With r2SCAN, we obtain for the (001) surface plane of V8N (space group P4_2/mnm) a surface energy of 3.06 J/m².
Calculations on the (210) surface plane of CaFe4B4 (space group P4_2/n) with r2SCAN yield a surface energy of 2.12 J/m².
Calculations on the (110) surface plane of full-Heusler Cu2MnSn with r2SCAN yield a surface energy of 0.96 J/m².
Calculations on the (010) surface of SrCa3Hf4O12 (space group Pm) with r2SCAN yield a surface energy of 1.32 J/m².
Calculations on the (10-12) surface of Hf5Ge3 (space group P63/mcm) with r2SCAN yield a surface energy of 1.86 J/m².
Calculations on the (10-12) surface plane of CoOs3 (space group P-6m2) with r2SCAN yield a surface energy of 3.32 J/m².
Calculations on the (100) surface of MnNbOF5·4H2O (space group P21) with r2SCAN+rVV10 yield a surface energy of 0.47 J/m².
Calculations on the (010) surface plane of HoCoAl2 (space group Cmcm) (spin-unpolarized) with r2SCAN yield a surface energy of 1.29 J/m².